Calculated properties

Within r2SCAN+rVV10 with HSE06 band edges, scheelite-type HfGeO4(001) on tetragonal Zr3GeO8(001) is found to have a VBM of HfGeO4 relative to Zr3GeO8 of -0.236 eV and a CBM of HfGeO4 relative to Zr3GeO8 of 0.292 eV.
tetragonal BaCu2O2(100) on cubic Ba2MgWO6(111) was studied in r2SCAN+rVV10 with HSE06 band edges, where its VBM of BaCu2O2 relative to Ba2MgWO6 equals 1.76 eV and its CBM of BaCu2O2 relative to Ba2MgWO6 equals 0.0511 eV.